crystal	symmetry	case	functional	remark	result
Sr$_2$WO$_5$	C2/c, #15	(001) biaxial strain, ε = +1.2%	GGA-PBEsol	-	highest Γ-point phonon frequency of the simulation cell 901.8 cm⁻¹; energy difference ΔE with respect to the unstrained lattice 1.658 meV atom⁻¹; average of the two in-plane principal stresses (tension taken as positive) 1.427 GPa
MgLaNO	P4/mmm, #123	-	PET-OMAD-S (machine-learned potential)	-	C44 85.69 GPa; ν$_H$ 0.335; aggregate compressional wave velocity V$_P$ 6.786 km/s; speed of sound (shear waves, polycrystal) 3.378 km/s; Θ$_D$ (elastic) 457.9 K
Ba2Ga2TaNbO10	P-1	-	r²SCAN	doubtful: the cells may differ in a second way, such as a distortion that only some of them made, so their differences needn't come from the stated change	ΔE$_{mix}$ vs. C2/c BaGaTaO$_5$ and C2/c BaGaNbO$_5$ -0.805 meV atom⁻¹
Ra2LaSbO6	R-3	-	GGA-PBEsol	-	theoretical density 8.186 g/cc; average nearest-neighbor distance ⟨d$_{NN}$⟩ 2.231 Å; unit-cell parameter a 6.150 Å; unit cell dimension c 15.03 Å; mean bond length between the Sb site and its 6 nearest neighbours 2.008 Å
In3GaSe2S2	R3m	+2% biaxial strain in the (0001) plane, other dimensions held	rVV10	-	lowest zone-center optical phonon frequency (negative if imaginary) 18.65 cm⁻¹
InAl$_2$GaBAs$_5$	Cm, #8	+3% (001) biaxial strain, out-of-plane dimension fixed	MACE-MPA-0 (machine-learned potential)	without LO-TO splitting	highest Γ-point phonon frequency 417 cm⁻¹
LaYCu2O4	P-3m1	-	GGA-PBEsol	-	electron effective mass 0.85 mₑ
Ti$_4$Ni$_4$In$_2$BiSb	I-4, #82	-	GGA-PBEsol	-	hole effective mass m$_h$* harmonically averaged over directions 0.929 mₑ; VRH shear modulus G 66.77 GPa; VRH-averaged elastic modulus E 171.3 GPa; highest Γ-point phonon frequency of the simulation cell 263.2 cm⁻¹; ΔE$_{mix}$ vs. I-42d Ti$_2$Ni$_2$InSb and I-42d Ti$_2$Ni$_2$InBi 0.822 meV atom⁻¹; ν$_H$ 0.283